TaCoNiGa (F-43m) by r2SCAN => permittivity at 633 nm (ε1) 6.1, permittivity at 633 nm (ε2) 16